First-principles data

CaNiAu (space group Imma) | r²SCAN+rVV10 (remark: doubtful: it includes the strain energy of another functional's geometry) | ΔH_f: -0.43 eV atom⁻¹
ordered Sc0.5Al0.5N (space group P-4m2), at 3 GPa | B3LYP | theoretical band gap: 3.90 eV
Na2Rb2SSe (space group P4mm) | DFT (PBEsol) | V/N: 31.5 Å3/atom
ordered ZrMoAl0.75Ga0.25 (space group Amm2), +2.4% biaxial strain in the (001) plane | mBEEF (remark: doubtful) | energy relative to the unstrained structure: 18.73 meV/atom
Ge6SiO8 (space group F-43m) | sX-LDA | theoretical band gap: 2.97 eV
alpha-Ti (space group P63/mmc), +1% uniaxial strain along [0001] | spline MEAM (force field) | energy relative to the unstrained structure: 0.783 meV/atom | applied uniaxial stress (σ > 0 for tension): 1.437 GPa
Ni5AuSn6 (space group R-3), -1.5% biaxial strain in the (0001) plane | DFT (r2SCAN) | V/N: 17.6 Å3/atom
CaSn2Br6 (space group R-3m) | PBE0 | theoretical band gap: 3.51 eV
HfCuNi (space group I4mm) | DFT (PBEsol) (remark: without LO-TO splitting) | maximum zone-center phonon frequency (no LO-TO splitting): 218 cm^-1
ordered Hf0.5Ti0.5PdW (space group Imm2) | hybrid DFT (HSE06) | V/N: 17.0 Å3/atom
YInSe3 (space group Pnma) | r²SCAN+D3(BJ)-ATM | lowest optical phonon frequency at Γ (imaginary shown as negative): -41.33 cm^-1 | average ε_∞: 9.111 | orientationally averaged refractive index in the long-wavelength limit: 3.018
NiCo2Ge2 (space group P3m1) | DFT (PBEsol) | resistivity–mean free path product in the basal plane: 8.593 10⁻¹⁶ Ω m² | (ρλ)_c: 18.79 10⁻¹⁶ Ω m² | ν (Hill average): 0.329 | v_L (polycrystal): 5.832 km/s | polycrystalline transverse sound velocity: 2.942 km/s | Θ_D (elastic): 423.5 K